When Sn4PbS3Te2 in R3m is calculated with r²SCAN, the theoretical smallest direct gap is 0.309 eV. When SnCdSTe in Pmn21 is calculated with rev-vdW-DF2, the formation energy is -0.32 eV/atom.